Computed values

At the r²SCAN level, Na2Ba4Ru2O11 (space group Amm2, #38) shows a m_h* (∥ a) of 3.6 mₑ, a c-axis hole effective mass of 5.8 mₑ and a m*_h,b of 38 mₑ.
At the r²SCAN level, Cs2WO4 (space group Pnma) shows a m_h* (∥ a) of 7.0 mₑ and a m*_h,b of 22 mₑ.
At the r2SCAN+rVV10 level, PtSeO3 (space group P21/m, #11) shows a hole effective mass at 9 degrees from the direction perpendicular to the bc plane of 1.8 mₑ, a m*_h,b of 1.9 mₑ and a hole mass 9° off the c-axis of 3.2 mₑ.
At the r2SCAN+rVV10 level, PbPtO4 (space group C2/m, #12) shows a hole mass 8° off the c-axis of 1.3 mₑ, a hole effective mass at 8 degrees from the direction perpendicular to the bc plane of 2.1 mₑ and a m*_h,b of 3.4 mₑ.